Computed values

Q: What does DD-r²SCANH with spin-orbit coupling give for Ga₄Al₂O₉ (P3̄c1, #165)?
A: The excess of the least direct gap over the band gap by DD-r2SCANH is 0.13 eV.

Q: What does DD-r²SCANH give for magnesite (magnesium carbonate) (R3̄c, #167)?
A: The excess of the least direct gap over the band gap by DD-r2SCANH is 0.43 eV.